Computed values

AlCZr₃ (space group Cmcm, no. 63), Na_{Zr} defect (15-fold site), site fraction 1/18 by r²SCAN => a 3.407 Å, cell parameter along the b axis 11.76 Å, length of lattice vector c 9.144 Å, average of the 2 shortest interatomic distances from the doping site 2.507 Å, relative variation of the volume per atom 0.546 %
Ni₂Ta₃ (space group I4/mmm, no. 139) by r²SCAN => D(E) averaged from about 0.2 eV below to about 0.2 eV above EF 0.697 states/eV per atom
AlIn₂N₇Sc₄ (space group C2/m, no. 12), Ti_{Sc} defect (site 2 of 2), site fraction 1/8 by rev-vdW-DF2 (remark: doubtful: it includes the strain energy of another functional's geometry) => substitution energy E_sub 0.97 eV
WVO4 (space group Pbcn), (010) surface, 11.0 Å film by r²SCAN (remark: not the ground state) => theoretical bandgap 0.19 eV